DFT results

With DFT-PBEsol, we obtain for ZrMoC2 [P4/mmm] a volume of 11.3 Å³/atom.
Calculations on Ge2Si [I-4m2] (+2% biaxial strain in the (001) plane) with Tersoff (force field) yield a lowest optical phonon at the zone centre (negative if imaginary) of 133.1 cm⁻¹.
With DFT-PBEsol, we obtain for ZrSiO4 [I4_1/amd] a mean electronic relative permittivity of 4.222, a long-wavelength refractive index (mean over directions) of 2.055 and a birefringence (extraordinary less ordinary index) of 0.059. In the lab, it shows an electronic permittivity of 3.84 (zircon, at optical frequencies, approximate), a refractive index of 1.9 (zircon, 273 K, average for white light) and a size of the birefringence of 0.055 (zircon, single crystal, visible).
Calculations on Rb3Sr [Pm-3m] with DFT (LDA) yield an energy of formation of 0.12 eV/atom.